At the PET-OMAD-S (machine-learned potential) level, ordered Rb$_{0.5}$Li$_{0.5}$I [P4/mmm] (remark: doubtful: the cell and its end members may not have kept one structure) shows a ΔH$_{mix}$ relative to RbI (Fm$\bar{3}$m) and LiI (Fm$\bar{3}$m) of 150.9 meV atom⁻¹.